hexagonal yttrium sesquioxide (P-3m1), Nb(Y), 1 out of 18; DD-RSH-CAM (remark: doubtful); computed widest gap in the density of states around E_F: 3.797 eV; vs experiment: undoped Y2O3 (Ia-3): band gap = 5.5 eV
GeSiC (I41md), (110)-oriented surface, t_film = 5.9 Å; r2SCAN meta-GGA; mean density of states in a window of roughly ±0.4 eV centred on E_F: 0.324 states/eV per atom
Cu6Pt2Mn (C2/m), (100)-oriented surface, t_film = 21.0 Å; r2SCAN meta-GGA (remark: not the ground state); WF: 4.3 eV
PbClI (P3m1), 2D sheet, 4 ML; HSE12 (remark: doubtful); conduction band minimum below the vacuum level: 3.5 eV
WV (P4/nmm); rev-vdW-DF2 (remark: doubtful: it includes the strain energy of another functional's geometry); heat of formation: -0.1 eV/atom
CoIrSrB2 (I-4m2), (100)-oriented surface, t_film = 5.6 Å; HSE12s; WF: 3.7 eV
MoBiF6 (R-3), neutral Bi vacancy, 32-atom cell; HSE06 hybrid DFT; computed E_LUMO − E_HOMO: 2.243 eV; total magnetization of the cell: 9 μB; maximum local spin moment: 2.005 μB
Y3CBi (P4/mbm); r2SCAN meta-GGA; heat of formation: -0.7 eV/atom
ScGa3Al3N7 (Cm), C substituting for N (site 3 of 7), 1 in 21; DFT (PBEsol); total magnetization of the cell: 1 μB; maximum local spin moment: 0.379 μB
Cu2CoLa8 (C2/m), Cd(Cu), 1 out of 6; MACE-MPA-0 (machine-learned potential) (remark: doubtful: it relaxed to a cell whose proportions differ from the given one's by over 8%); substitution energy: -0.1 eV
Ni3PtFe4 (R3m); DFT (PBEsol); lowest zone-centre optic mode frequency (negative when imaginary): -47.61 1/cm
PtNaRbF6 (P312), neutral Ar(i), 27-atom cell, μ_i = μ_i(pure element); DFT (PBEsol); E_f: 0.5 eV
CdCa2Sb2 (Cmc21), (100)-oriented surface, t_film = 9.2 Å; DFT (PBEsol); computed smallest valence-to-conduction band gap at the same k-point: 0.642 eV
Sc2AsTe (R-3m), Se(Te), 1 out of 7; HSE06 hybrid DFT; mean density of states in a window of roughly ±0.4 eV centred on E_F: 0.361 states/eV per atom
Ti6O2N (P42/mnm); HSE06 hybrid DFT; computed band-gap energy: 0.0 eV
SrCuGe (P63/mmc), (11-20) surface, 6.2 Å film; DFT (PBEsol); mean density of states in a window of roughly ±0.2 eV centred on E_F: 0.787 states/eV per atom
ordered BaSn0.5Ge0.5 (Amm2); r2SCAN+rVV10 (remark: doubtful: it includes the strain energy of another functional's geometry); heat of formation: -0.8 eV/atom
Sr2Au (I4/mcm), neutral Au vacancy, 24-atom cell, Au-rich; DFT (PBEsol); E_f: 1.6 eV
zinc tungsten oxide (P2/c), Mo(Zn), 1 out of 4; r2SCAN meta-GGA; cell length a: 4.682 Å; lattice parameter b: 5.708 Å; lattice constant c: 4.985 Å; average distance from the dopant site to its 6 nearest neighbors: 2.088 Å; relative change in volume per atom: 1.327 %
ordered Ba2.5Sr2.5Mg (C2/m), Na(Sr) (13-fold site), 1 out of 15; r2SCAN meta-GGA; mean density of states in a window of roughly ±0.4 eV centred on E_F: 1.310 states/eV per atom
titanium(II) chloride, 2D sheet; HISS; valence band maximum below the vacuum level: 4.6 eV
In2Y6N (Fm-3m); vdW-DF2 (remark: doubtful: it includes the strain energy of another functional's geometry); heat of formation: -0.6 eV/atom
ordered AlP0.75As0.25 (P3m1); PET-OMat-S+D3(BJ) (machine-learned potential); cell volume per atom: 21 Å³/atom
In6PAs5 (R3), neutral V(As) (site 1 of 3), 24-atom cell, μ_i = μ_i(pure element); HSE06 hybrid DFT (remark: doubtful: it includes the strain energy of another functional's geometry); E_f: 3.0 eV
PtPdCaGe2 (P4/nmm); r2SCAN meta-GGA; mean density of states in a window of roughly ±0.2 eV centred on E_F: 0.417 states/eV per atom
wolframite InTaO4 (P2/c), Ir substituting for Ta, 1 in 4; RS-DDH (remark: doubtful); computed widest gap in the density of states around E_F: 1.981 eV
Rh2TiSi (I4/mmm), (100)-oriented surface, t_film = 7.8 Å; r2SCAN+SOC; mean density of states in a window of roughly ±0.2 eV centred on E_F: 0.594 states/eV per atom
ZnTe (F-43m), Ir substituting for Zn, 1 in 16; r2SCAN+rVV10; substitution energy: 3.0 eV
Bi2S2Te (R3m); PET-OMAD-S+D3(BJ) (machine-learned potential); cell volume per atom: 26 Å³/atom
CdNiF4, (010) film, about 10 Å thick ({110} on the underlying tetragonal axes), with Br for the outermost F; DFT-LDA; WF: 5.5 eV
AlTiN2 (R-3m), (11-20)-oriented surface, t_film = 7.2 Å; r2SCAN meta-GGA; specific surface energy: 3.1 J/m2
Pd6ZrSi4 (P-6m2); DFT (PBEsol); mean density of states in a window of roughly ±0.4 eV centred on E_F: 0.397 states/eV per atom